Calculations on orthorhombic Ta4Nb4SiCN4 (C222) with DFT (PBEsol) yield a density of states within about 0.4 eV of the Fermi level of 0.426 states/eV per atom.
With PBEsol+D3, we obtain for SiSe2 (Pa-3) a density of states within about 0.4 eV of the Fermi level of 0.401 states/eV per atom and an energy relative to the Ibam structure of 281.6 meV/atom.
With DFT (PBE), we obtain for trigonal TaGeC2 (P3m1) (on the lattice of TaSiC2) (remark: doubtful) a density of states within about 0.4 eV of the Fermi level of 0.180 states/eV per atom.
With DFT (PBEsol), we obtain for monoclinic PtSTe (Cm) (+1.5% uniaxial strain along [010]) a density of states within about 0.4 eV of the Fermi level of 0.302 states/eV per atom, an energy relative to the unstrained cell of 1.746 meV/atom and a uniaxial stress, positive in tension of 1.689 GPa.
Calculations on TiSiTaC3 (C222) with DFT (PBE) (remark: doubtful) yield a density of states within about 0.4 eV of the Fermi level of 0.463 states/eV per atom.
With DFT (r2SCAN), we obtain for trigonal In3Al3N5P (P3m1) a density of states within about 0.4 eV of the Fermi level of 0.097 states/eV per atom.
With DFT (PBEsol), we obtain for monoclinic WMo3SeTe7 (Pm) (+0.5% uniaxial strain along [100]) a density of states within about 0.4 eV of the Fermi level of 0.357 states/eV per atom.
Calculations on monoclinic Ti2NbN3 (C2/m) (C2/m order with 50% unlike pairs) with DFT (r2SCAN) yield a density of states within about 0.4 eV of the Fermi level of 0.431 states/eV per atom.
With DFT (PBE), we obtain for orthorhombic LaWSb3 (Pbcm) a density of states within about 0.4 eV of the Fermi level of 0.536 states/eV per atom.
With vdW-DF-cx, we obtain for monoclinic ZrTi6N7 (C2/m) (+1.6% biaxial strain in the (001) plane) a density of states within about 0.4 eV of the Fermi level of 0.433 states/eV per atom.
Calculations on trigonal Pt5SSe6Te3 (P3m1) (+0.5% biaxial strain in the (0001) plane) with rev-vdW-DF2 yield a density of states within about 0.4 eV of the Fermi level of 0.358 states/eV per atom, an energy relative to the unstrained cell of 0.542 meV/atom and a mean in-plane stress, positive in tension of 0.804 GPa.
Calculations on hexagonal Ti3C2Ge (P63/mmc) with rSCAN yield a density of states within about 0.4 eV of the Fermi level of 0.306 states/eV per atom.
Calculations on monoclinic Sn2Si4C5Ge (Pm) (+1.2% uniaxial strain along [100]) with DFT (PBEsol) yield a density of states within about 0.4 eV of the Fermi level of 0.096 states/eV per atom, an energy relative to the unstrained cell of 1.125 meV/atom and a uniaxial stress, positive in tension of 2.293 GPa.
Calculations on tetragonal CuGe2Zn3O6 (P4mm) (at 1.5 GPa) with DFT-LDA (remark: doubtful) yield a density of states within about 0.4 eV of the Fermi level of 0.161 states/eV per atom.
Calculations on monoclinic Sn5CdO6 (Pm) with DFT-LDA yield a density of states within about 0.4 eV of the Fermi level of 0.107 states/eV per atom.
Calculations on trigonal Au5Hg (P3m1) with DFT-LDA yield a density of states within about 0.4 eV of the Fermi level of 0.305 states/eV per atom.